Calculated properties

| formula | space group | theory | result | experimental value |
|---|---|---|---|---|
| CoTa3B5 | #190 | r2SCAN | modulus of rigidity 212 GPa; Young's modulus 517 GPa | - |
| Ta3Hf4Sc2 | #193 | PBEsol | modulus of rigidity 59 GPa; Young's modulus 152 GPa | - |
| YCo2Si2 | I4/mmm | r2SCAN | modulus of rigidity 109 GPa | - |
| ReW4 | #139 | PBEsol | modulus of rigidity 153 GPa; Young's modulus 398 GPa | - |
| Al3Nb2Hf3N | #193 | PBEsol | modulus of rigidity 86 GPa; Young's modulus 216 GPa | - |
| Ti2AlSi2 | Pmmn | r2SCAN | modulus of rigidity 90 GPa; Young's modulus 221 GPa | - |
| AlFe | #123 | r2SCAN | modulus of rigidity 57 GPa; Young's modulus 146 GPa | AlFe (Pm-3m): Young's modulus = 260 GPa |
| YKC3 | #59 | r2SCAN | modulus of rigidity 17 GPa; Young's modulus 47 GPa | - |
| AlZnMgNaS4 | #82 | r2SCAN | modulus of rigidity 20 GPa; Young's modulus 53 GPa | - |
| Cu2Ti2Zr2O | #139 | r2SCAN | modulus of rigidity 48 GPa; Young's modulus 130 GPa | - |
| NaCdZnAlS4 | I-4 | r2SCAN | modulus of rigidity 19 GPa; Young's modulus 52 GPa | - |
| NiMoTaB2 | #44 | r2SCAN | modulus of rigidity 206 GPa; Young's modulus 504 GPa | - |